| formula | system | theory | remark | log₁₀ of the uptake selectivity ratio, TiN(100) over SiO2, at 250 °C | log₁₀ of the uptake selectivity ratio, TiN(100) over SiO2, at 400 °C |
|---|---|---|---|---|---|
| bare TiN(100) versus amorphous SiO2 with 4.1 OH per nm² | initial uptake of MoCl5 after the inhibitor pyridine (100 Pa; a layer with a one-molecule gap in each cell wherever it stays), precursor at 10 Pa | transition-state theory on optB88-vdW//r²SCAN+rVV10 (no better than guessing on published processes) | r2SCAN+rVV10 missed its lab check on sticking probabilities; first steps on ideal surfaces, not a film's selectivity; one patch of a glass that a learned potential made; the slab has a lower form; this approach missed its lab check on selectivity; uptake on SiO2 may be too low; uptake on TiN(100) may be too high | 0.0 | 0.4 |